Calculated properties

We ran LDA on the neutral B interstitial in molybdenum vanadium selenide (MoV3Se8) (Pm) (24-atom cell, from the pure elements) (remark: doubtful: it includes the strain energy of another functional's geometry) and found that its defect formation enthalpy ΔHf is 0.59 eV. We ran vdW-DF3-opt2 on a neutral vacancy on the Ga sublattice (site 2 of 3) in Ga5AlP4Sb2 (Pmm2) (48-atom cell, from the pure elements) (remark: doubtful: it includes the strain energy of another functional's geometry) and found that its defect formation enthalpy ΔHf is 2.01 eV. We ran HSE06 on neutral antisite Ta on the Si sublattice in tantalum cobalt silicide (Ta4CoSi) (I422) (24-atom cell, from the pure elements) (remark: doubtful: it includes the strain energy of another functional's geometry) and found that its defect formation enthalpy ΔHf is 4.19 eV. We ran PBEsol on neutral antisite Pd on the Ti sublattice in TiRhPdCu intermetallic (Pmmm) (32-atom cell, from the pure elements) and found that its defect formation enthalpy ΔHf is 2.39 eV. When a neutral vacancy on the Ga sublattice (site 3 of 4) in Ga2AlP2As (P1) (24-atom cell, from the pure elements) is calculated with PET-OMAD-S (machine-learned potential), the defect formation enthalpy ΔHf is 3.95 eV. We ran BEEF-vdW on a neutral vacancy on the Mg sublattice in magnesium scandium titanium sulfide (MgScTiS4) (Imma) (28-atom cell, from the pure elements) (remark: doubtful: it includes the strain energy of another functional's geometry) and found that its defect formation enthalpy ΔHf is 1.83 eV. We ran PET-OMat-S (machine-learned potential) on a neutral vacancy on the Si sublattice (site 1 of 9) in Ge7Si9 (Cm) (48-atom cell, Si-rich) and found that its defect formation enthalpy ΔHf is 2.75 eV. We ran HSE06+D3(BJ) on a neutral vacancy on the S sublattice (site 6 of 8) in tantalum niobium tungsten sulfide (TaNb2WS8) (R3m) (36-atom cell, from the pure elements) (remark: doubtful: it includes the strain energy of another functional's geometry) and found that its defect formation enthalpy ΔHf is 2.77 eV. When a neutral vacancy on the Co sublattice in Rh3Co intermetallic (P63/mmc) (24-atom cell, Co-rich) is calculated with r2SCAN, the defect formation enthalpy ΔHf is 1.83 eV. We ran r²SCAN+rVV10 on neutral antisite Mn on the Rh sublattice (8-fold site) in Ti2MnRh2CuGa2 (P-4m2) (32-atom cell, from the pure elements) and found that its defect formation enthalpy ΔHf is 1.56 eV. When a neutral vacancy on the O sublattice (site 1 of 8) in barium strontium zirconium oxide (BaSr3Zr4O12) (Pm) (40-atom cell, from the pure elements) is calculated with MACE-MPA-0 (machine-learned potential), the defect formation enthalpy ΔHf is 5.98 eV. When neutral antisite Mo on the Nb sublattice in tantalum niobium molybdenum phosphide (TaNbMo4P6) (P-6m2) (48-atom cell, from the pure elements) is calculated with HSE06 (remark: doubtful: it includes the strain energy of another functional's geometry), the defect formation enthalpy ΔHf is 0.83 eV. When a neutral vacancy on the Zn sublattice (5-fold site) in Ba2MgZn3Ga4 intermetallic (P-4m2) (30-atom cell, from the pure elements) is calculated with r²SCAN+SOC (remark: doubtful: it includes the strain energy of another functional's geometry), the defect formation enthalpy ΔHf is 1.17 eV. When a neutral B interstitial in Ti2Ni9Sb (P4/mmm) (48-atom cell, from the pure elements) is calculated with LDA (remark: doubtful: it includes the strain energy of another functional's geometry), the defect formation enthalpy ΔHf is -0.38 eV. We ran PET-MAD-S 1.6 (machine-learned potential) on a neutral vacancy on the P sublattice (site 3 of 5) in tantalum niobium phosphide (TaNb3P4) (P1) (32-atom cell, from the pure elements) and found that its defect formation enthalpy ΔHf is 3.89 eV. When a neutral vacancy on the Ge sublattice (site 2 of 5) in SnSi4Ge5 (R3m) (30-atom cell, from the pure elements) is calculated with HSE06 (remark: doubtful: it includes the strain energy of another functional's geometry), the defect formation enthalpy ΔHf is 3.33 eV. We ran PET-MAD-S 1.6 (machine-learned potential) on neutral antisite Zn on the Al sublattice (4-fold site) in La2Pd4ZnAl3 intermetallic (C222) (30-atom cell, from the pure elements) (remark: doubtful) and found that its defect formation enthalpy ΔHf is 0.47 eV. When a neutral Y interstitial in YCuP (P63/mmc) (24-atom cell, from the pure elements) is calculated with PBEsol, the defect formation enthalpy ΔHf is 4.50 eV. When neutral antisite Au on the Ag sublattice (next to 7 Ag, 2 Au and 2 Sn) in Au3Ag7Sn intermetallic (P3m1) (33-atom cell, from the pure elements) is calculated with HSE06 (remark: doubtful: it includes the strain energy of another functional's geometry), the defect formation enthalpy ΔHf is -0.14 eV. When a neutral vacancy on the O sublattice (site 6 of 8) in magnesium indium tin oxide (Mg3In2SnO8) (Cm) (28-atom cell, from the pure elements) is calculated with r2SCAN, the defect formation enthalpy ΔHf is 4.04 eV. When neutral antisite Ca on the Ni sublattice (site 2 of 4) in Ca3YNi8 intermetallic (Cm) (36-atom cell, from the pure elements) is calculated with LDA (remark: doubtful: it includes the strain energy of another functional's geometry), the defect formation enthalpy ΔHf is 1.61 eV. We ran r²SCAN+rVV10 on a neutral vacancy on the S sublattice (site 1 of 4) in Zn3S2Se (Pm) (24-atom cell, from the pure elements) and found that its defect formation enthalpy ΔHf is 4.30 eV. When the neutral H interstitial in In4NP2As (Pmm2) (32-atom cell, from the pure elements) is calculated with LDA (remark: doubtful: it includes the strain energy of another functional's geometry), the defect formation enthalpy ΔHf is 0.07 eV. When neutral antisite Ir on the Si sublattice in strontium iridium silicide (SrIr2Si2) (I4/mmm) (45-atom cell, from the pure elements) is calculated with PET-OMat-S (machine-learned potential), the defect formation enthalpy ΔHf is 1.98 eV. When a neutral vacancy on the C sublattice (next to 5 Ta and 1 Zr) in zirconium tantalum carbide (ZrTa3C4) (I4/mmm) (40-atom cell, from the pure elements) is calculated with HSE06 (remark: doubtful: it includes the strain energy of another functional's geometry), the defect formation enthalpy ΔHf is 0.51 eV. When a neutral vacancy on the N sublattice (site 2 of 4) in scandium aluminum nitride (ScAlN2) (P2/m) (48-atom cell, from the pure elements) is calculated with PBEsol, the defect formation enthalpy ΔHf is 3.75 eV. We ran PBEsol on a neutral vacancy on the N sublattice (next to 4 Hf and 2 Nb) in Hf2Nb2CN3 (P4/mmm) (32-atom cell, from the pure elements) and found that its defect formation enthalpy ΔHf is 2.82 eV. When a neutral vacancy on the Al sublattice (9-fold site) in Ti6Rh7Al16 intermetallic (Fm-3m) (29-atom cell, from the pure elements) is calculated with r2SCAN, the defect formation enthalpy ΔHf is 2.81 eV. When a neutral vacancy on the Sc sublattice in ScPd2Ag intermetallic (P4/mmm) (32-atom cell, from the pure elements) is calculated with PBEsol, the defect formation enthalpy ΔHf is 2.84 eV. When a neutral vacancy on the O sublattice in lithium barium tantalum oxide (Li3BaTa4O12) (Im-3) (40-atom cell, from the pure elements) is calculated with HSE06 (remark: doubtful: it includes the strain energy of another functional's geometry), the defect formation enthalpy ΔHf is 6.73 eV. We ran TM on a neutral vacancy on the N sublattice (next to 1 Hf, 2 Ti and 3 Zr) in hafnium zirconium titanium nitride (HfZr2TiN4) (I-4m2) (32-atom cell, from the pure elements) (remark: doubtful: it includes the strain energy of another functional's geometry) and found that its defect formation enthalpy ΔHf is 3.09 eV. We ran PBEsol on a neutral vacancy on the Zn sublattice (site 3 of 4) in Zn4SeTe3 (P3m1) (32-atom cell, from the pure elements) (remark: doubtful) and found that its defect formation enthalpy ΔHf is 1.99 eV.